First-principles data

Compound	Case	Method	Remark	Result
ferroelectric o-phase (Pca21) ZrO2 (001) layer between two grounded Mo (110) contacts	8-cation-layer film, bcc Mo coherently strained to the film, atomically sharp interfaces, monodomain, polarization referenced to cubic fluorite, top interface: −1/2 O and +1/2 F per outermost cation, polarization toward the top interface	PBEsol on r²SCAN+rVV10 geometries	not checked against measurements	out-of-plane electric field in the film (negative if it opposes the polarization) 0.8 MV/cm
ferroelectric o-phase (Pca21) Hf0.5Zr0.5O2 (001) layer between two grounded Mo (110) contacts	8 cation planes thick, ordered alloy, bcc Mo strained to fit the film, single domain, polarization counted from cubic fluorite, with Sn in place of all the outermost cations at its top interface, polarized away from the top interface	r²SCAN+rVV10	not checked against measurements; an interface reacted	out-of-plane electric field in the film (negative if it opposes the polarization) -5.0 MV/cm
a shorted capacitor of wurtzite Al0.67Sc0.33N (0001) between Mo(110) electrodes	8 cation planes thick, ordered alloy with zigzag chains of the rarer cation, bcc Mo strained to fit the film, abrupt single-domain model, with 1/3 H added for each outermost cation at its top interface, polarized toward the top interface	TASK on r²SCAN+rVV10 geometries	not checked against measurements	out-of-plane electric field in the film (negative if it opposes the polarization) 1.8 MV/cm
w-AlN(0001) capacitor (Pt(111) electrodes, shorted, V = 0)	8 cation planes thick, fcc Pt strained to fit the film, abrupt single-domain model, with 1/3 N removed for each outermost cation at its top interface, polarized toward the top interface	LDA on r²SCAN+rVV10 geometries	not checked against measurements; an electrode reconstructed	out-of-plane electric field in the film (negative if it opposes the polarization) -10.6 MV/cm
ferroelectric o-phase (Pca21) Hf0.5Zr0.5O2 (001) layer between two grounded W (110) contacts	8 cation planes thick, ordered alloy, bcc W strained to fit the film, abrupt single-domain model, polarization counted from cubic fluorite, with 1/6 O removed for each outermost cation at its top interface, polarized toward the top interface	TASK on r²SCAN+rVV10 geometries	not checked against measurements	out-of-plane electric field in the film (negative if it opposes the polarization) 2.1 MV/cm
shorted FeCAP made of (001)-oriented Pca21 HfO2 and (0001)-oriented, nitrogen-terminated WN electrodes	tFE = 8 cation layers, WN (NiAs type) strained to the FE, abrupt interfaces, single domain, P referenced to Fm-3m fluorite	r²SCAN+rVV10	not checked against measurements; the electrode is strained by up to 6.7%; an electrode reconstructed	out-of-plane electric field in the film (negative if it opposes the polarization) 18.6 MV/cm
T-phase (P4mm) PbTiO3 (001) layer between two grounded Ir (001) contacts	16 cation planes thick, ending in TiO2 below and PbO above, fcc Ir strained to fit the film, abrupt single-domain model, polarized away from the top interface	RPBE on r²SCAN+rVV10 geometries	not checked against measurements; carriers spilled into the film in r2SCAN+rVV10, so barriers and fields reflect a pinned band edge, not the interface	out-of-plane electric field in the film (negative if it opposes the polarization) -3.6 MV/cm
(0001)-oriented wurtzite-type Al0.86Sc0.14N between Ti(0001) electrodes at zero bias	film thickness 8 cation layers, ordered zigzag chains of the minor cation, hcp Ti constrained to the film's in-plane lattice, one domain	r²SCAN+rVV10	not checked against measurements; an interface reacted	out-of-plane electric field in the film (negative if it opposes the polarization) 6.4 MV/cm
shorted thin-film capacitor of wurtzite-structured Al0.67Sc0.33N(0001) with Ti-terminated TiN(111) as top and bottom electrodes	8 cation planes thick, ordered alloy with zigzag chains of the rarer cation, rock-salt TiN strained to fit the film, abrupt single-domain model, with 1/3 H added for each outermost cation at its top interface, polarized toward the top interface	LDA on r²SCAN+rVV10 geometries	not checked against measurements; the electrode is strained by up to 5.6%	out-of-plane electric field in the film (negative if it opposes the polarization) 3.9 MV/cm
w-Ga0.67Sc0.33N(0001) capacitor (Cu(111) electrodes, shorted, V = 0)	film: 8 cation layers, single domain, alloy ordering: zigzag minority-cation chains, electrodes: FCC Cu strained to film, interfaces: abrupt	RPBE on r²SCAN+rVV10 geometries	not checked against measurements	out-of-plane electric field in the film (negative if it opposes the polarization) 0.1 MV/cm
a shorted capacitor of wurtzite Al0.67Sc0.33N (0001) between VN(001) electrodes	8 cation planes thick, ordered alloy with zigzag chains of the rarer cation, rock-salt VN strained to fit the film, abrupt single-domain model	PBEsol on r²SCAN+rVV10 geometries	not checked against measurements; sensitive to spin	out-of-plane electric field in the film (negative if it opposes the polarization) -3.8 MV/cm
a shorted capacitor of wurtzite AlN (0001) between Ti-ended TiN(111) electrodes	8 cation planes thick, rock-salt TiN strained to fit the film, abrupt single-domain model, with 2/3 N added for each outermost cation at its top interface, polarized toward the top interface	TASK on r²SCAN+rVV10 geometries	not checked against measurements	out-of-plane electric field in the film (negative if it opposes the polarization) 5.5 MV/cm
a shorted capacitor of tetragonal (P4mm) PbZr0.5Ti0.5O3 (001) between Au(001) electrodes	16 cation planes thick, ending in (Zr,Ti)O2 below and PbO above, ordered alloy, fcc Au strained to fit the film, abrupt single-domain model, polarized toward the top interface	LDA on r²SCAN+rVV10 geometries	not checked against measurements; sensitive to the k-mesh	out-of-plane electric field in the film (negative if it opposes the polarization) -3.1 MV/cm
shorted capacitor of tetragonal (P42/nmc) HfO2 (100) between O-ended RuO2(100) electrodes	8 cation planes thick, clamped to the polar phase's lattice, pseudocubic indices, fourfold axis in the plane along the polar phase's long axis, rutile RuO2 strained to fit the film, abrupt single-domain model	TASK on r²SCAN+rVV10 geometries	not checked against measurements; the film's middle turned polar; an electrode reconstructed	out-of-plane electric field in the film (magnitude) 0.4 MV/cm
shorted FeCAP made of (001)-oriented Pca21 HfO2 and (111)-oriented, titanium-terminated TiN electrodes	8 cation planes thick, rock-salt TiN strained to fit the film, abrupt single-domain model, polarization counted from cubic fluorite, with 1 O removed for each outermost cation at its top interface, polarized toward the top interface	r²SCAN+rVV10	not checked against measurements	out-of-plane electric field in the film (negative if it opposes the polarization) -4.2 MV/cm
a shorted capacitor of polar (Pca21) Hf0.5Zr0.5O2 (001) between Ti-ended TiN(111) electrodes	8 cation planes thick, ordered alloy, rock-salt TiN strained to fit the film, abrupt single-domain model, polarization counted from cubic fluorite, with W in place of all the outermost cations and 1 O added for each outermost cation at its top interface, polarized toward the top interface	RPBE on r²SCAN+rVV10 geometries	not checked against measurements; sensitive to spin	out-of-plane electric field in the film (negative if it opposes the polarization) 6.6 MV/cm
polar orthorhombic Hf0.5Zr0.5O2(111) thin film (space group Pca2_1) with iridium (111) top and bottom electrodes shorted together	6 cation planes thick, ordered alloy, fcc Ir strained to fit the film, abrupt single-domain model, polarization counted from cubic fluorite, with 1/2 O removed and 1/2 N added for each outermost cation at its top interface, polarized toward the top interface	PBEsol on r²SCAN+rVV10 geometries	not checked against measurements	out-of-plane electric field in the film (negative if it opposes the polarization) -2.1 MV/cm
w-Al0.67Sc0.33N(0001) capacitor (W(110) electrodes, shorted, V = 0)	8 cation planes thick, ordered alloy with zigzag chains of the rarer cation, bcc W strained to fit the film, abrupt single-domain model, with 2/3 N added for each outermost cation at its top interface, polarized away from the top interface	LDA on r²SCAN+rVV10 geometries	not checked against measurements; an electrode reconstructed	out-of-plane electric field in the film (negative if it opposes the polarization) -2.6 MV/cm
shorted FeCAP made of (001)-oriented Pca21 HfO2 and (0001)-oriented, boron-terminated TiB2 electrodes	tFE = 8 cation layers, TiB2 (AlB2 type) strained to the FE, abrupt interfaces, single domain, P referenced to Fm-3m fluorite	PBEsol on r²SCAN+rVV10 geometries	not checked against measurements	out-of-plane electric field in the film (negative if it opposes the polarization) 4.6 MV/cm
tetragonal-phase (P4mm) BaTiO3 (001) capacitor with a SrO-ended SrRuO3(001) lower electrode and an Au(001) upper electrode, shorted	N = 17 cation planes, TiO2 termination, cubic-perovskite SrRuO3 and fcc Au strained into registry with the film, abrupt monodomain model, P down obtained spontaneously from P up	PBEsol on r²SCAN+rVV10 geometries	not checked against measurements; sensitive to the k-mesh; a band edge is near the Fermi level in r2SCAN+rVV10, so carriers may spill into the film	out-of-plane electric field in the film (negative if it opposes the polarization) -0.3 MV/cm
T-phase (P4mm) BaTiO3 (001) layer between two grounded Pt (001) contacts	17 cation planes thick, ending in BaO, fcc Pt strained to fit the film, abrupt single-domain model, with La in place of all the outermost cations at its top interface, polarized away from the top interface, reached by spontaneous reversal from the opposite polarity	r²SCAN+rVV10	not checked against measurements	out-of-plane electric field in the film (negative if it opposes the polarization) 0.5 MV/cm
a shorted capacitor of polar (Pca21) ZrO2 (111) between Ru(0001) electrodes	6 cation planes thick, hcp Ru strained to fit the film, abrupt single-domain model, polarization counted from cubic fluorite, with 1/2 O added for each outermost cation at its top interface, polarized away from the top interface	PBEsol on r²SCAN+rVV10 geometries	not checked against measurements	out-of-plane electric field in the film (negative if it opposes the polarization) -1.2 MV/cm
ferroelectric o-phase (Pca21) HfO2 (001) layer between two grounded Mo (110) contacts	8 cation planes thick, bcc Mo strained to fit the film, abrupt single-domain model, polarization counted from cubic fluorite, with 1/2 N added for each outermost cation at its top interface, polarized away from the top interface	PBEsol on r²SCAN+rVV10 geometries	not checked against measurements	out-of-plane electric field in the film (negative if it opposes the polarization) 2.4 MV/cm
polar orthorhombic Hf0.5Zr0.5O2(111) thin film (space group Pca2_1) with platinum (111) top and bottom electrodes shorted together	10-cation-layer film, cation-ordered, fcc Pt electrodes strained to the film's lattice, monodomain, sharp interfaces, polarization referenced to the cubic fluorite phase	PBEsol on r²SCAN+rVV10 geometries	not checked against measurements; an electrode reconstructed	out-of-plane electric field in the film (negative if it opposes the polarization) -0.1 MV/cm